DFT results

Ti3Co2Cu (P4/mmm), -3% (001) biaxial strain
functional: r2SCAN
unit cell dimension a: 2.924 Å
c: 9.358 Å
D_calc: 6.745 g/cc
mean NN distance: 2.578 Å
minimum first-shell distance around Co: 2.566 Å
largest Co–ligand distance in the first coordination shell: 2.569 Å

Cd4Zn2Al (I4/mmm)
functional: revTPSS
average DOS within approximately ±0.2 eV of the Fermi level: 0.361 states/eV per atom

Zr3Ir2NiZnAl2 (Amm2), lattice fixed to that of Ti3Ir2NiZnAl2
functional: HSE12s
calculated bandgap energy: 0.0 eV

SrCu5 (F-43m)
functional: r2SCAN+SOC
average DOS within approximately ±0.4 eV of the Fermi level: 0.477 states/eV per atom

In5AlAs6 (P3m1)
functional: r2SCAN
D_calc: 5.285 g/cc
mean NN distance: 2.593 Å
unit cell dimension a: 4.257 Å
c: 21.03 Å
mean first-shell distance at the As site: 2.613 Å

HfTi2 (P-6m2)
functional: r2SCAN
cell volume per atom: 19 Å^3/atom

CdHgSeTe (P3m1)
functional: r2SCAN+rVV10
calculated bandgap energy: 0.0 eV

silver(I) arsenate (P-43n)
functional: PBEsol
average DOS within approximately ±0.4 eV of the Fermi level: 0.316 states/eV per atom